Simulation summary

Sn4C3Ge in Pmm2; DFT-LDA (remark: doubtful: it includes the strain energy of another functional's geometry); heat of formation 0.87 eV atom⁻¹